Computed values

crystal, space group, system, method, result
ordered Ir₃Si₀.₅Ge₀.₅, "I4̄2m, No. 121", -, LDA, mean density of states in a window of roughly ±0.4 eV centred on E_F 0.637 states/eV per atom
MnFe₂Al₃, "Cmmm, No. 65", -, MS1, mean density of states in a window of roughly ±0.4 eV centred on E_F 0.484 states/eV per atom; maximum spin magnetic moment on a single atom 2.936 μ_B
La₂NiZnB, "P4/mmm, No. 123", -, LDA, mean density of states in a window of roughly ±0.4 eV centred on E_F 0.812 states/eV per atom
Pt₁₀PbGe, "P1̄, No. 2", -, HSE12, mean density of states in a window of roughly ±0.4 eV centred on E_F 0.508 states/eV per atom
NbMo₂AlC₂, "P6₃/mmc, No. 194", -, LAK, mean density of states in a window of roughly ±0.4 eV centred on E_F 0.508 states/eV per atom
MgGa, Cmmm, -, r2SCAN-L, mean density of states in a window of roughly ±0.4 eV centred on E_F 0.329 states/eV per atom
BaPdZnSi, "R3m, No. 160", -, HSE06, mean density of states in a window of roughly ±0.4 eV centred on E_F 0.396 states/eV per atom
ordered In₀.₅Al₀.₅GaPBi, "Amm2, No. 38", -, GGA-PBEsol, mean density of states in a window of roughly ±0.4 eV centred on E_F 0.120 states/eV per atom; Hill shear modulus 25.64 GPa; Young's modulus (Voigt–Reuss–Hill average) 66.53 GPa; maximum phonon frequency at Γ (simulation cell) 351.4 cm⁻¹; formation energy referenced to the Amm2 phases of InGa₃P₂Bi₂ and InAl₃P₂Bi₂ 2.102 meV/atom; ν_VRH 0.297
CoNiCu₁₀, "C2/m, No. 12", -, GGA-PBEsol, mean density of states in a window of roughly ±0.4 eV centred on E_F 0.630 states/eV per atom; DOS spin polarization near E_F -33.79 %; Hill shear modulus 66.60 GPa; Young's modulus (Voigt–Reuss–Hill average) 177.6 GPa; maximum phonon frequency at Γ (simulation cell) 276.4 cm⁻¹; maximum spin magnetic moment on a single atom 1.270 μ_B
LaNdRh₄Pt₆, "Immm, No. 71", -, HSE06, mean density of states in a window of roughly ±0.4 eV centred on E_F 0.521 states/eV per atom; DOS spin polarization near E_F 0.45 %; maximum spin magnetic moment on a single atom 1.009 μ_B
Ba₄Pt₂ZnCuSb₄, "Imm2, No. 44", -1% uniaxial deformation along [001], r2SCAN+D3(BJ)-ATM, mean density of states in a window of roughly ±0.4 eV centred on E_F 0.214 states/eV per atom; energy difference ΔE with respect to the unstrained lattice 0.824 meV/atom; uniaxial stress σ (positive in tension) -0.954 GPa
CrAu₂Pd, "P4/mmm, No. 123", -, BEEF-vdW, mean density of states in a window of roughly ±0.4 eV centred on E_F 0.710 states/eV per atom; DOS spin polarization near E_F 71.71 %; maximum spin magnetic moment on a single atom 3.731 μ_B
Ni₂CuSn, "P4/mmm, No. 123", -, LDA, mean density of states in a window of roughly ±0.4 eV centred on E_F 0.506 states/eV per atom
Cr₂FeIr₉, "P3̄m1, No. 164", -, LDA, mean density of states in a window of roughly ±0.4 eV centred on E_F 1.027 states/eV per atom; DOS spin polarization near E_F 10.82 %; maximum spin magnetic moment on a single atom 2.163 μ_B
TaWMo4, C2/m, -, vdW-DF2, mean density of states in a window of roughly ±0.4 eV centred on E_F 0.554 states/eV per atom
LaYMgAl, "Imm2, No. 44", -, r²SCAN, mean density of states in a window of roughly ±0.4 eV centred on E_F 0.623 states/eV per atom; maximum phonon frequency at Γ (simulation cell) 227.5 cm⁻¹